First-principles data

At the rev-vdW-DF2 level, monoclinic TaSn₃Se₈ [#10] shows a ΔH_f of -0.43 eV per atom.
At the mBEEF level, trigonal Hg₃Zn₅S₆Te₂ [#156] (remark: doubtful: it includes the strain energy of another functional's geometry) shows a ΔH_f of -0.48 eV per atom.
At the SOGGA level, FrMnSb [P4/nmm] shows a ΔH_f of -0.10 eV per atom.
At the MS1 level, Rh5Co [P4/mmm] (remark: doubtful: it includes the strain energy of another functional's geometry) shows a ΔH_f of 0.02 eV per atom.
At the PET-MAD-S 1.6 (machine-learned potential) level, orthorhombic Be₂ZnSSe₂ [#36] shows a ΔH_f of -0.99 eV per atom.
At the GGA-PBEsol level, Ga2Al2B3N7 [R3m] shows a ΔH_f of -0.84 eV per atom.
At the GGA-PBEsol level, Au2CoSn [Fm-3m] (remark: not the ground state) shows a ΔH_f of 0.22 eV per atom.
At the r²SCAN level, tetragonal RePd₅Pb [#123] shows a ΔH_f of 0.07 eV per atom.
At the GGA-PBEsol level, tetragonal Au₂CuSnTe₄ [#121] shows a ΔH_f of -0.06 eV per atom.
At the MACE-MPA-0 (machine-learned potential) level, orthorhombic HfZr₂NbS₈ [#21] shows a ΔH_f of -1.26 eV per atom.
According to DFT-LDA, hexagonal Zr₅Ta [#189] (remark: doubtful: it includes the strain energy of another functional's geometry) has a ΔH_f of 0.13 eV per atom.
According to GGA-PBEsol, rhombohedral Al₅NP₂As₂ [#160] has a ΔH_f of -0.47 eV per atom.
According to HSE, tetragonal Mg₅CoNi₂O₈ [#123] (remark: not the ground state; doubtful: it includes the strain energy of another functional's geometry) has a ΔH_f of -2.35 eV per atom.
According to HSE, hexagonal Hf₄AlC₂Se [#187] (remark: doubtful: it includes the strain energy of another functional's geometry) has a ΔH_f of -1.08 eV per atom.
According to SCAN+rVV10, YScCO [R-3m] has a ΔH_f of -2.08 eV per atom.
At the DFT-LDA level, orthorhombic Cu₂ZnSiS₂Se₂ [#42] (remark: doubtful: it includes the strain energy of another functional's geometry) shows a ΔH_f of -0.44 eV per atom.
At the rVV10 level, C3H7NO2Se [P212121] shows a ΔH_f of -0.44 eV per atom.
According to GGA-PBEsol, triclinic Ag₂Al₂STe₃ [#1] (P1 ordering, 42% unlike pairs) has a ΔH_f of -0.38 eV per atom.
According to BEEF-vdW, HfNiSi2 [Pmn21] has a ΔH_f of -0.54 eV per atom.
At the PET-OMat-S (machine-learned potential) level, orthorhombic HfRh₅ [#65] shows a ΔH_f of -0.46 eV per atom.
According to GGA-PBEsol, Ba2AlO4 [I4/mmm] has a ΔH_f of -2.66 eV per atom.
According to vdW-DF-cx, trigonal Hf₄TaSe₈Te₂ [#156] (remark: doubtful: it includes the strain energy of another functional's geometry) has a ΔH_f of -1.14 eV per atom.
At the HSE level, orthorhombic Hf₃Ga₅ [#47] (remark: doubtful: it includes the strain energy of another functional's geometry) shows a ΔH_f of -0.49 eV per atom.
At the r²SCAN+rVV10 level, W5CoRu5Pt [Imm2] shows a ΔH_f of 0.04 eV per atom.
At the r²SCAN level, monoclinic Mo₄S₂Te₃Se₃ [#6] (remark: doubtful: it includes the strain energy of another functional's geometry) shows a ΔH_f of -0.61 eV per atom.
At the GGA-PBEsol level, rhombohedral IrCo₃Ni₃ [#160] shows a ΔH_f of 0.07 eV per atom.
According to SevenNet-l3i5 (machine-learned potential), Sc2FeAl4Sn2 [I4/mmm] has a ΔH_f of -0.48 eV per atom.
According to GGA-PBEsol, orthorhombic Ta₂NiSi₃ [#69] has a ΔH_f of -0.27 eV per atom.
According to GGA-PBEsol, orthorhombic AgAlSe₂ (silver aluminium selenide) [#38] (remark: doubtful: it relaxed to a cell whose proportions differ from the given one's by over 8%) has a ΔH_f of -0.44 eV per atom.
According to rev-vdW-DF2, hexagonal NbSe₂ (niobium diselenide) [#186] has a ΔH_f of -0.88 eV per atom.
According to PET-OMat-S (machine-learned potential), RuTeSe [P2/m] has a ΔH_f of -0.30 eV per atom.
According to r²SCAN+D3(BJ), trigonal SnW₃S₃Se₅ [#156] has a ΔH_f of -0.53 eV per atom.